Simulation summary

clean Co(0001), ordered monolayer of the alkyne C12H5F17 (R-C≡CH → RCC* + ½ H2, R = 1H,1H,2H,2H-perfluorodecyl), 2.72 molecules/nm², 1 per cell by r2SCAN+rVV10 on rev-vdW-DF2 geometries (remark: not checked against measurements; uncertain by about 0.2 μB) -> spin moment change Δm_s of the FM slab on coating -0.6 μB per molecule
bare Ni(111), ordered monolayer of the alkyne C20H38 (R-C≡CH → RCC* + ½ H2, R = octadecyl), 3.85 molecules per nm², 1 per cell by rev-vdW-DF2 (remark: not checked against measurements; uncertain by about 0.2 μB) -> spin moment change Δm_s of the FM slab on coating -1.3 μB per molecule